Formula  Symmetry  Theory  Remark  Result
Y2CuZnAs2O2  P-4m2  HSE06 hybrid DFT  without LO-TO splitting  highest zone-center phonon frequency 532 cm⁻¹
LaYSbN2  I4mm  r2SCAN meta-GGA  -  formation energy -0.91 eV per atom